First-principles data

- Mo4 Nb2 Ta1 [R3m, rhombohedral]: HSE06 mean density of states in a window of roughly ±0.2 eV centred on E_F 0.450 states/eV per atom
- Hf1 Sb1 Ti2 [P4/mmm, tetragonal], on the lattice of Ti2NbSb: MS-PBEl mean density of states in a window of roughly ±0.2 eV centred on E_F 1.092 states/eV per atom, Fermi velocity averaged over the Fermi surface 2.530 10⁵ m/s
- Ga1 Si5 [P-6m2, hexagonal]: HSE12s mean density of states in a window of roughly ±0.2 eV centred on E_F 0.350 states/eV per atom
- Y3IrNi2Al3 [P-62m]: SCAN mean density of states in a window of roughly ±0.2 eV centred on E_F 0.723 states/eV per atom